Simulation summary

Crystal & Symmetry & System & Method & Remark & Result \\
\hline
reaction [Ca(H$_2$O)$_9$]²⁺ + C$_6$H$_5$O$_7$³⁻ ⇌ [Ca(C$_6$H$_5$O$_7$)(H$_2$O)$_5$]⁻ + 4 H$_2$O in aqueous solution & - & ligand, in any protonation state: citrate & ωB97M-V/C-PCM//B3LYP-D4 with no outer waters & the same calculation in ωB97M-V/SMD missed its lab check & log K for binding at 25 °C 23.0 \\
Co & Fm$\bar{3}$m & unsupported 0.52-nm-thick nanosheet with (100) faces, made, number of atomic layers: 3, T: 300 K, transport axis: [011] & RPBE on rescaled PBEsol geometries & not checked against measurements & G$_{ball}$/W (ΔE$_F$ = -0.2 eV) 10.1 G₀/nm; G$_{ball}$/W (ΔE$_F$ = -0.1 eV) 10.3 G₀/nm; G$_{ball}$/W (ΔE$_F$ = +0.1 eV) 12.2 G₀/nm; G$_{ball}$/W (ΔE$_F$ = +0.2 eV) 11.3 G₀/nm \\